DFT results

Task: estimate the r²SCAN+rVV10 result for Cs2TiS3 (Cmcm) (species: CuS Li2S, start: crystal).
Answer: energy given off on taking up solid CuS 0.21 eV per formula unit of CuS, CuS uptake by weight in the first reaction step 35.9 %, energy given off on taking up solid Li2S 0.18 eV per formula unit of Li₂S and Li₂S uptake by weight in the first reaction step 11.2 %